DFT results

According to r2SCAN+rVV10, a shorted capacitor of wurtzite Al0.67Sc0.33N (0001) between Ir(111) electrodes (8 cation planes thick, ordered alloy with zigzag chains of the rarer cation, fcc Ir strained to fit the film, abrupt single-domain model, at the interface that the polarization points away from) (remark: not checked against measurements) has an areal density of contacts from the film's Al to the electrode's Ir of 14.5 per nm², a shortest length of contacts from the film's Al to the electrode's Ir of 2.83 Å and a mean length of contacts from the film's Al to the electrode's Ir of 2.97 Å. According to RPBE-D3//r2SCAN+rVV10, Si2Cl6/Si(100)-(2×1)-Cl (one Cl bonded to each dimer atom) (coverage 0.85 per nm², intact) (remark: not checked against measurements) has an adsorption energy (negative if bound) of -0.34 eV. At the PBEsol level, ZrO2 in the tetragonal P42/nmc structure with Al replacing 6.25% of the cations, charge-balanced by vacancies on 1.56% of the O sites (clamped to the polar phase's (001) plane at -2% biaxial strain, in its own lowest orientation, one quasi-random Zr30Al2O63 cell) (remark: not checked against measurements) shows a shortest edge of the pseudocubic cell of 4.933 Å, a middle edge of the pseudocubic cell of 5.097 Å and a longest edge of the pseudocubic cell of 5.136 Å. At the HSE06 level, oxygen vacancy with incorporated nitrogen near the interface between amorphous SiO2 and the amorphous InGaZnO4 beneath it (0.7 Å into the amorphous InGaZnO4 from interface 2) (remark: one site in one model; a metastable level; the glass itself may hold the carrier; this method missed its lab check) shows a transition level above valence band of amorphous InGaZnO4 (+1/0) of 1.98 eV and a transition level above valence band of amorphous InGaZnO4 (0/-1) of 1.85 eV. At the r2SCAN + spin-orbit coupling level, Y5Pt3 (P63/mcm) (r2SCAN structure) shows a mean Fermi velocity of 2.05 ×10⁵ m/s. At the RPBE level, H2Se on the bare cobalt (0001) surface (coverage 1.19 per nm², reacted: split into Se (on Co) and 2 × H (on Co), 2 Se-H bonds opened) (remark: the same calculation in r2SCAN+rVV10 missed its lab check; other products may be lower) shows a reactive adsorption energy from the gas (negative if exothermic) of -2.55 eV. According to optB88-vdW//rev-vdW-DF2, SiH3N(CH3)2* on tetragonal MoSi2(110) (Mo/Si termination) (remark: the same calculation in rev-vdW-DF2 missed its lab check; some starts fell apart, so it may be short-lived) has an adsorption energy (negative if bound) of -1.71 eV and a formation energy (against CH4(g), NH3(g), SiH4(g) and H2(g)) of -0.13 eV. At the transition-state theory on r2SCAN+rVV10 level, the reaction Ta(NMe2)5 → Ta(NMe2)4* + NMe2* (Ta(NMe2)5 = pentakis(dimethylamido)tantalum) at a full inhibitor layer of bis(dimethylamino)dimethylsilane (bound by SiMe2(NMe2)2 → SiC4H12N* + C2H6N*; 1.3 per nm²) on W (110), bare (1.48 nm² cell, gas at 10 Pa) (remark: not checked against measurements; the inhibitors move aside, over an unknown barrier; with estimated vibrations) shows a Arrhenius activation energy of the reaction from the adsorbed state (250 °C) of 2.89 eV, a log10 of the prefactor of the reaction from the adsorbed state in s⁻¹ (250 °C) of 9.6, a log10 of the rate constant of the reaction from the adsorbed state in s⁻¹ (250 °C) of -18.2 and a log10 of the reaction probability per collision (250 °C) of -31.8. According to r2SCAN+rVV10, the reaction HBr(g) → Br(surface) + 1/2 H2(g) on clean Al(110) surface after uptake of 1.1 Br atoms/nm² (0.90 nm² cell) (remark: this method missed its lab check) has a mean reaction energy (from zero up to this coverage) of -1.68 eV. At the HSE06 on r2SCAN geometries level, an H atom (neighbours Ga at 1.67 Å (which has 3 O), Zn at 1.77 Å (3 O); nearest O at 2.67 and 2.74 Å) at an O vacancy holding two H (charge +2; as one H on metal and a hydroxyl; the missing O was bonded to 2 In, 1 Ga and 1 Zn; nearest metals Ga at 1.7 Å, Zn at 2.0 Å, In at 2.6 Å, In at 2.9 Å and Ga at 3.1 Å) in amorphous InGaZnO4 of low density (5.53 g/cm³) (remark: such values missed their lab check, which had only other elements; a learned potential made the glass) shows a quadrupole coupling C_Q of ²H of 0.077 MHz and a field-gradient asymmetry η of 0.08. At the optB88-vdW//rev-vdW-DF2 level, NiI2 adsorbed on Ni(111) (remark: the same calculation in rev-vdW-DF2 missed its lab check) shows an adsorption energy (negative if bound) of -4.03 eV and a formation energy (against Ni(s), HI(g) and H2(g)) of -3.30 eV. According to PBE0-D3(BJ)/SMD//B3LYP-D4 with no outer waters and a literature proton hydration energy, the aqueous equilibrium [VO(OH)3] + Cl⁻ + H2O + H⁺ ⇌ [VO2Cl(H2O)3] (remark: not checked against measurements, and ωB97M-V/SMD's mean absolute error on binding constants is 8.1 log units) has a log10 of the equilibrium constant at 25 °C of -0.8. According to scalar-relativistic r2SCAN, a neutral Ca atom interacting with a neutral Ag atom in vacuum (lowest electronic state found, positive if the Ag end is positive) has a dipole moment (1.2 Å apart) of -5.32 D, a dipole moment (1.3 Å apart) of -5.60 D, a dipole moment (1.4 Å apart) of -5.69 D, a dipole moment (1.5 Å apart) of -5.70 D, a dipole moment (1.6 Å apart) of -0.71 D and a dipole moment (1.8 Å apart) of -0.92 D. At the HSE06 level, an Al dopant on a Hf site adjacent to H in an interstitial position in m-HfO2 (charge -1, spin 1/2, about C1 symmetry, nucleus: Hf with 7 O at 2.05 to 2.36 Å and 1 H at 2.56 Å, with the most spin) (remark: this charge is never the stable one) shows a net spin on the atom (in its Voronoi cell) of 0.283 electrons, a net s spin on the atom (in its PAW sphere) of 0.002 electrons, a net p spin on the atom (in its PAW sphere) of 0.003 electrons and a net d spin on the atom (in its PAW sphere) of 0.250 electrons. At the ωB97M-V//PBE0-D3(BJ) level, the gas-phase reaction Ge(NEtMe)4 + H2O → Ge(NEtMe)3(OH) + HNEtMe (remark: not checked against measurements) shows a reaction enthalpy at 298 K of -16.2 kJ/mol, a Gibbs energy of reaction at 298 K and 1 bar of -34 kJ/mol, a Gibbs energy of reaction at 500 K and 1 bar of -47 kJ/mol and a Gibbs energy of reaction at 700 K and 1 bar of -60 kJ/mol. According to HSE06-D3(BJ)//r2SCAN+rVV10, the reaction [C4H7O2]* + MoCl5 → Cl* + [C4H7O2]MoCl4 at a full inhibitor layer of butanoic acid (bound by nPrCOOH + OH* → C4H7O2* + H2O; 3.4 per nm²), less one molecule per cell, on OH-terminated amorphous SiO2 (4.1 OH nm⁻²) (1.45 nm² cell) (remark: not checked against measurements; one patch of a glass that a learned potential made; the slab has a lower form) has a transition-state energy (relative to the separated reactants) of 0.79 eV, an activation barrier (from the adsorbed state) of 1.98 eV, a reaction energy (from the separated reactants to the adsorbed products) of -0.79 eV and a reaction energy (from the separated reactants to the separated products) of 0.24 eV.